Simulation summary

* Zr-doped Pca21 HfO₂, 50% of cation sites, with (010)-layered dopants occupying adjacent cation planes in sequence, mechanically free Hf₁₆Zr₁₆O₆₄ cell, single-domain switching, spacer layers turning polar and polar layers nonpolar: PBEsol (remark: not checked against measurements; another path to the same state is lower) switching barrier 97.8 meV per formula unit
* polar orthorhombic (Pca21) ZrO2 with Sr on 3.12% of the cation sites and compensating vacancies on 1.56% of the O sites, (111) film at -2% biaxial strain, one quasi-random Zr31SrO63 cell, uniform polarization reversal with the polar and spacer layers swapping roles: LDA (remark: not checked against measurements) switching barrier 38.5 meV per formula unit, energy of the reversed state relative to the start, with the dopants left in place 35.3 meV per formula unit, spontaneous polarization (half the charge switched along c) 52.2 μC/cm²
* polar orthorhombic (Pca21) HfO2, (101) film at +2% biaxial strain, uniform polarization reversal through the tetragonal structure: r2SCAN+rVV10 (remark: not checked against measurements) switching barrier 64.5 meV per formula unit, spontaneous polarization (half the charge switched along c) 48.7 μC/cm², spontaneous polarization (normal to the film) 34.4 μC/cm²
* Ba-substituted polar orthorhombic HfO₂ with Ba on 3.12% of cation sites and 1.56% of the O sites vacant to compensate it, (111) film, +2% biaxial strain, Hf₃₁BaO₆₃ SQS cell, homogeneous polarization switching via the tetragonal phase: PBEsol (remark: not checked against measurements; the tetragonal structure is no minimum here, so the path may pass by others) switching barrier 52.2 meV per formula unit, energy of the reversed state relative to the start, with the dopants left in place 31.0 meV per formula unit, spontaneous polarization (half the charge switched along c) 43.4 μC/cm²
* Pca2_1 HfO₂ with 12.5 cat.% Al clustered on adjacent cation sites and compensating V_O on 3.12% of O sites, mechanically free Hf₂₈Al₄O₆₂ cell, single-domain switching, spacer layers turning polar and polar layers nonpolar: LDA (remark: not checked against measurements) switching barrier 70.4 meV per formula unit, energy of the reversed state relative to the start, with the dopants left in place 28.3 meV per formula unit, spontaneous polarization (half the charge switched along c) 47.9 μC/cm²
* Ti-alloyed polar Pca2₁ Hf₀.₅Zr₀.₅O₂ with Ti on 6.25% of cation sites, (111) film, 0% biaxial strain, Hf₁₅Zr₁₅Ti₂O₆₄ SQS cell, homogeneous polarization switching via the tetragonal phase: LDA (remark: not checked against measurements) switching barrier 54.4 meV per formula unit, energy of the reversed state relative to the start, with the dopants left in place 2.2 meV per formula unit, spontaneous polarization (half the charge switched along c) 57.3 μC/cm²
* polar orthorhombic (Pca21) ZrO2 with Al on 6.25% of the cation sites and compensating vacancies on 1.56% of the O sites, (001) film at +2% biaxial strain, one quasi-random Zr30Al2O63 cell, uniform polarization reversal with oxygen crossing the cation planes, through Pbcm: r2SCAN+rVV10 (remark: not checked against measurements; the polar phase is strongly distorted) switching barrier 158.0 meV per formula unit, energy of the reversed state relative to the start, with the dopants left in place 12.6 meV per formula unit, spontaneous polarization (half the charge switched along c) 79.2 μC/cm²
* Mg-Ti co-doped wurtzite AlN with 8.33% Mg and 8.33% Ti on the cation sites, zero stress, one Al₄₀Mg₄Ti₄N₄₈ SQS supercell, coherent switching path through the planar layered-hexagonal structure: LDA (remark: not checked against measurements) switching barrier 112.3 meV per formula unit, energy of the reversed state relative to the start, with the dopants left in place 5.5 meV per formula unit, spontaneous polarization (half the charge switched along c) 129.6 μC/cm²
* polar orthorhombic (Pca21) ZrO2 with Y on 12.5% of the cation sites and compensating vacancies on 3.12% of the O sites, with the dopants filling adjacent cation planes in turn, normal to the polar phase's a axis, stress-free, Zr28Y4O62 cell, uniform polarization reversal with oxygen crossing the cation planes, through Pbcm: r2SCAN+rVV10 (remark: not checked against measurements; the polar phase is strongly distorted; includes an atom's hop to another site) switching barrier 147.4 meV per formula unit, energy of the reversed state relative to the start, with the dopants left in place 13.9 meV per formula unit, spontaneous polarization (half the charge switched along c) 68.2 μC/cm²
* Ce-alloyed polar Pca2₁ Hf₀.₅Zr₀.₅O₂ with Ce on 6.25% of cation sites, -2% biaxially strained (001) film, disorder represented by a single Hf₁₅Zr₁₅Ce₂O₆₄ SQS, concerted polarization flip, polar and spacer layers exchanging roles: PBEsol (remark: not checked against measurements) switching barrier 46.0 meV per formula unit, energy of the reversed state relative to the start, with the dopants left in place -0.5 meV per formula unit, spontaneous polarization (half the charge switched along c) 57.3 μC/cm²
* AlN in the wurtzite structure, (0001) film, +3% biaxial strain, homogeneous polarization switching via the h-BN-like structure: r2SCAN+rVV10 (remark: not checked against measurements) switching barrier 212.6 meV per formula unit
* Co-substituted polar orthorhombic HfO₂ with Co on 3.12% of cation sites and 1.56% of the O sites vacant to compensate it, σ = 0, Hf₃₁CoO₆₃ SQS (one configuration), homogeneous P reversal through P4_2/nmc: LDA (remark: not checked against measurements) switching barrier 60.8 meV per formula unit, energy of the reversed state relative to the start, with the dopants left in place 9.6 meV per formula unit, spontaneous polarization (half the charge switched along c) 52.9 μC/cm²
* gallium-doped wurtzite Al₀.₇₅Sc₀.₂₅N (8.33% of cation sites), (0001) thin film, +1% epitaxial strain, one Al₃₂Sc₁₂Ga₄N₄₈ SQS supercell, lowest unconstrained path found for ferroelectric switching of 48 f.u.: PBEsol (remark: not checked against measurements) switching barrier 67.5 meV per formula unit
* Dy-substituted polar orthorhombic HfO₂ with Dy on 12.5% of cation sites and 3.12% of the O sites vacant to compensate it, σ = 0, Hf₂₈Dy₄O₆₂ SQS (one configuration), homogeneous P reversal through P4_2/nmc: r2SCAN+rVV10 (remark: not checked against measurements) switching barrier 41.3 meV per formula unit, energy of the reversed state relative to the start, with the dopants left in place 37.2 meV per formula unit, spontaneous polarization (half the charge switched along c) 37.5 μC/cm²
* polar orthorhombic (Pca21) Hf0.5Zr0.5O2 with Ca on 3.12% of the cation sites, compensating vacancies on 1.56% of the O sites and uncompensated vacancies on 1.56% of the O sites, stress-free, one quasi-random Zr16Hf15CaO62 cell, uniform polarization reversal through the tetragonal structure: r2SCAN (remark: not checked against measurements) switching barrier 50.0 meV per formula unit, energy of the reversed state relative to the start, with the dopants left in place 21.2 meV per formula unit, spontaneous polarization (half the charge switched along c) 47.1 μC/cm²
* La,Sc-codoped polar orthorhombic (Pca2_1) HfO₂ with La on 3.12% and Sc on 3.12% of the cation sites and compensating vacancies on 1.56% of the O sites, fully relaxed at zero stress, one Hf₃₀LaScO₆₃ special quasirandom structure, uniform switching path that exchanges the polar and spacer layers: PBEsol (remark: not checked against measurements; another path to the same state is lower) switching barrier 89.8 meV per formula unit